Calculated properties

We ran PBEsol on VCd [P21/m] and found that its net moment is 0.10 μB per atom.

When AlB2-type chromium diboride is calculated with rVV10, the net moment is 0.00 μB per atom.

When WNi7 [Fm-3m] (+2.4% uniaxial strain along [111]) is calculated with LDA (remark: doubtful), the net moment is 0.00 μB per atom.

We ran revTPSS on BaIrSiO6 [P312] (on the lattice of BaIrGeO6) and found that its net moment is 0.27 μB per atom.

When VPt3Se6Te2 [P3m1] (+2% uniaxial strain along [11-20], other dimensions held) is calculated with SCAN+rVV10, the net moment is 0.14 μB per atom.

When Pd3Co2AgIn2 [R3m] is calculated with optPBE-vdW, the net moment is 0.42 μB per atom.

When Ru4Co5 [I4/mmm] is calculated with PBEsol, the net moment is 0.12 μB per atom.

We ran PBEsol on CoFe2 [Cmcm] (remark: doubtful) and found that its net moment is 0.22 μB per atom.

We ran PBEsol on Rh3NiGa2 [P-3m1] and found that its net moment is 0.14 μB per atom.

We ran mBEEF on IrPtCo6Si4 [Pm] and found that its net moment is 0.34 μB per atom.

When MnCdAl2 [I4/mmm] (on the lattice of MnGaAl2) is calculated with HSE06, the net moment is 0.87 μB per atom.

When Ag2MnGaSe4 [Fmm2] is calculated with TM, the net moment is 0.50 μB per atom.

We ran LDA on Ta3Co7RuAl [P3m1] and found that its net moment is 0.15 μB per atom.

We ran r2SCAN on CrNbN2 [Cm] and found that its net moment is 0.00 μB per atom.

When Y2CrPt3Si4 [P-4m2] is calculated with PBEsol, the net moment is 0.21 μB per atom.

We ran rSCAN on MnCo2In [Fm-3m] and found that its net moment is 1.43 μB per atom.